First-principles data

| crystal | system | functional | remark | average energy of the spin-majority Re d-derived level within the conduction band, referenced to the valence-band maximum [eV] | majority-spin conduction-band Re d level, bottom relative to E_VBM [eV] | majority-spin Re d CB resonance, upper edge above E_v [eV] | occupancy of the Re d level in the conduction band, majority spin [%] | Re-projected weight of the spin-majority Re d states in the conduction band [%] |
|---|---|---|---|---|---|---|---|---|
| bulk ZnO (P63mc) in which rhenium occupies 2.78% of the zinc positions (impurity density 1.2×10²¹ cm⁻³) | periodic array of neutral dopants, at the undoped r2SCAN lattice, site symmetry 1, no spin-orbit coupling | LAK on r2SCAN geometries | not checked against measurements; another form is close in energy, and other methods may prefer it | 3.25 | 3.14 | 3.43 | 0.0 | 55 |